| Compound | Space group | Case | Method | Remark | Result | experiment |
|---|---|---|---|---|---|---|
| Nb4Au | C2/m | - | r2SCAN | - | average volume per atom 17.8 Å³/atom | - |
| AuCu2Ag | Pmmm | - | r2SCAN | - | average Fermi velocity 10.90 10⁵ m/s; directionally averaged bare plasma frequency 8.227 eV; direction-averaged ρλ 8.560 10⁻¹⁶ Ω m² | - |
| In2Al2PAs3 | R3m | - | SevenNet-0 (machine-learned potential) | without LO-TO splitting | highest-frequency Γ mode without LO–TO splitting 308 cm-1 | - |
| IrRuGe | P-62m | - | PBEsol+SOC | doubtful: it includes the strain energy of another functional's geometry | ΔHf 0.03 eV/atom | - |
| KLaSn2O6 | Imm2 | - | LC-ωPBE | without LO-TO splitting | highest-frequency Γ mode without LO–TO splitting 817 cm-1 | - |
| Sr3Ga2SnSi | Imm2 | - | PET-OMAD-S (machine-learned potential) | - | ΔHf -0.56 eV/atom | - |
| HgPbS2 | P-4m2 | at a pressure of 2 GPa | r2SCAN | - | calculated Eg^dir 1.230 eV | - |
| Au3Sn6BiSb2 | C2/m | - | PET-OMat-S (machine-learned potential) | - | wavenumber of the lowest-lying optical phonon at the Brillouin zone centre (negative if imaginary) 46.32 cm-1 | - |
| SrNbNO2 | I4cm | +0.5% uniaxial strain along [110] | HSE06 | - | wavenumber of the lowest-lying optical phonon at the Brillouin zone centre (negative if imaginary) 56.65 cm-1 | - |
| scheelite SrWO4 | I41/a | -0.8% uniaxial strain along [110] | r2SCAN | - | static dielectric constant 8.7 | unstrained SrWO4 (I41/a): static permittivity 7.9 (ceramic, microwave frequency) |
| Ga2Sc2AlN5 | R3m | at 3 GPa | r2SCAN | - | static dielectric constant 42.9 | - |
| Nb3Fe3Ni3InGa2 | Imm2 | - | r²SCAN+rVV10 | - | magnetic moment per atom 0.50 Bohr magnetons per atom | - |
| Ba2Zn4AlGaGe2 | Amm2 | - | BEEF-vdW | - | ΔHf -0.36 eV/atom | - |
| Ca2MnO2Cl2 | I4/mmm | - | r²SCAN+rVV10 | without LO-TO splitting | highest-frequency Γ mode without LO–TO splitting 589 cm-1 | - |
| potassium hexafluorotantalate(V) (KTaF6) | Fm-3m | - | HSE06+BSE | - | EB of the lowest-lying direct exciton 4.842 eV; lowest dipole-allowed exciton energy 4.566 eV; n_BSE(589 nm) 1.398 | - |
| Ti3FeAl4 | P4/mmm | - | PET-OMat-S (machine-learned potential) | - | average volume per atom 15.1 Å³/atom | - |
| Ag2SiSe3 | Imm2 | - | SevenNet-l3i5 (machine-learned potential) | - | ΔHf -0.25 eV/atom | - |
| Sn4MgS5 | R-3m | on the lattice of Pb4MgS5 | r2SCAN | - | N(E) within ~0.2 eV of EF 0.018 states/eV per atom | - |
| Zr3N2 | R-3m | uniaxially strained by +2.4% along [1-100] | HSEsol | - | calculated electronic band gap 0.00 eV | - |
| CdPbSeTe | P3m1 | at a pressure of 3 GPa | HSE06+D3(BJ) | - | calculated Eg^dir 0.551 eV | - |
| TaVGe2Si2 | C2/m | - | MACE-MPA-0 (machine-learned potential) | - | B0 159 GPa | - |
| Hg3Mg2Zn2Se7 | P1 | - | SOGGA | doubtful: it includes the strain energy of another functional's geometry | energy relative to the composition-weighted average of Hg3Zn4Se7 and Hg3Mg4Se7 in their R3 forms 2.340 meV atom⁻¹ | - |
| MgAl3 | Pm-3m | - | PBEsol | doubtful | average Fermi velocity 12.77 10⁵ m/s | - |
| Cu2CaSnSe3S | Cm | - | PBEsol | - | average volume per atom 24.2 Å³/atom | - |